r2SCAN molecular dynamics predicts that the recoil ejection of NH from the surface of β-Si3N4(0001) with 6.0 F and 6.0 NH per nm² (kick 50° from the outward normal at a random open azimuth to the group NH as a whole, which has 2 N-Si bonds to the surface and whose N lies 1.32 Å below the highest atom, 1.50 nm² cell at 0 K, one trajectory after a recoil of 11.63 eV) has a rise of the NH (at 106.51 fs) of 3.54 Å.